Calculated properties

Within LAK on r2SCAN geometries, the metal atom (of those within 4 Å) whose 1s level changes most at interstitial H (charge +1) in amorphous In-Ga-Zn-O (In:Ga:Zn = 10:1:1) (remark: such values missed their lab check, which had only other elements; a learned potential made the glass; some sites aren't minima in HSE06; some sites include a lasting rearrangement of the glass) is found to have a mean abs(C_Q) of ¹¹⁵In over 10 sites where the atom is In of 193 MHz, a lowest absolute value of C_Q(¹¹⁵In) across 10 sites occupied by indium of 72 MHz, a ¹¹⁵In quadrupole coupling e²qQ/h (C_Q), largest magnitude among 10 sites occupied by In of 285 MHz, a standard deviation (1σ) of the magnitude of the ¹¹⁵In quadrupolar coupling constant C_Q over 10 In sites of 78 MHz, a ¹¹⁵In C_Q magnitude (mean of the 3 sites with 5 O neighbors) of 242 MHz and a ¹¹⁵In C_Q magnitude (mean of the 6 sites with 6 O neighbors) of 163 MHz.
rock-salt MgO with 4 Be for Mg in 16 formula units (one quasi-random cell, (001) film at -1% biaxial strain, space group P1, pseudocubic axes a ≤ b, single domain at 0 K and fixed strain) was studied in DFT (LDA) (remark: the same calculation in r2SCAN+rVV10 missed its lab check; r2SCAN+rVV10 misses the rise in permittivity seen in real (Be,Mg)O films), where its average static dielectric constant equals 9.90, its through-thickness static relative permittivity equals 10.8, its total (electronic + ionic) dielectric constant along a equals 9.07, its static permittivity εb equals 9.81 and its static permittivity parallel to the c axis equals 10.8.
Within RPBE//rev-vdW-DF2, the elementary step CH2C(C)C(C)CH2O* + * → CH2C(C)C(C)CH2* + O* on Ru(0001) is found to have a forward barrier Ea,fwd, referenced to the adsorbed reactant of 0.48 eV.
w-Al0.75Sc0.25N:La with La at 8.33% of cation sites ((0001) growth plane, +3% biaxial strain, one quasi-random Al32Sc12La4N48 simulation cell, free of domain walls) was studied in DFT-r2SCAN (remark: the same calculation in r2SCAN+rVV10 missed its lab check), where its d33,f (clamped film, out-of-plane) equals 16.92 pm/V.
Within r2SCAN+rVV10, Ca/Ta co-doped zinc-blende AlN (4.17% Ca and 2.08% Ta, as fractions of cation sites) (fully relaxed Al45Ca2TaN48 supercell, one special quasi-random structure) (remark: not checked against measurements) is found to have a lattice parameter a of 4.411 Å.
The etch step (*N)2(*NH)Si(NH2) + H2O(g) → (*N)(*NH)Si(NH2)(OH) + *NH (H2O breaking the Si-N back bond (to *N)) on beta-Si3N4 (0001) surface bearing 6.0 NH2 and 6.0 NH per nm² (surface area of 1.50 nm² per cell) was studied in r2SCAN+rVV10 (remark: the saddle may be that of another motion), where its zero-point energy contribution to the activation energy from the adsorbed state equals 0.03 eV and its ΔZPE of the transition state relative to the separated reactants equals 0.13 eV.
the reaction hfac* + HI* → Hhfac* + I* on Rh(111) (Hhfac: hexafluoroacetylacetone (enol), hfac: hexafluoroacetylacetonate) was studied in rev-vdW-DF2, where its breaking I-H bond distance at the TS equals 1.69 Å, its O-H bond length in the transition state (forming bond) equals 2.12 Å, its magnitude of the TS imaginary frequency with the slab atoms held fixed equals 34 cm⁻¹, its net QTAIM charge on the adsorbate in the transition state equals -0.87 e and its change in forward activation energy on including zero-point energy equals 0.00 eV.
Within HSE06 (relaxed in HSE06), one F atom replacing one O atom in amorphous In-Ga-Zn oxide (In:Ga:Zn atomic ratio 4:1:1) (per-site values, averaged) (remark: a learned potential made the glass; not checked against measurements; the sites that gave a value needn't be typical) is found to have a ΔE for filling V_O with ½F2 (q = 0 → +1, EF = E_CBM, negative if favorable) of -4.64 eV and a ΔE for filling V_O with ½F2 (q = +2 → +1, EF = E_CBM, negative if favorable) of -4.04 eV.